Calculated properties

| Crystal | System | Functional | Remark | Result |
|---|---|---|---|---|
| As dangling bond (backed by two Ga and one As) with added NH2 near the interface of Al2O3 on As-terminated GaAs(001) | within GaAs at 1.2 Å from interface 2, formed by Al$_{2}$O$_{3}$ and the lower GaAs(001) surface terminated by arsenic | DFT (r2SCAN) | one site in one model; one charge is only metastable; a lower structure may be missing; the passivant also bonds to other atoms; the same calculation in HSE06 missed its lab check | E(0/-1) − E$_{V}$, with E$_{V}$ of GaAs 0.95 eV; E(-1/-2) − E$_{V}$, with E$_{V}$ of GaAs 1.09 eV |
| an As vacancy near the interface of HfO2 on Ga-terminated GaAs(001) | 7.6 Å into the GaAs from interface 1, the upper cation-terminated (001) face of GaAs against HfO2, at a site bonded to 4 Ga | DFT (r2SCAN) | one site in one model; one charge is only metastable; includes a wider rearrangement of the stack; the same calculation in HSE06 missed its lab check | E(-1/-2) − E$_{V}$, with E$_{V}$ of GaAs 1.05 eV |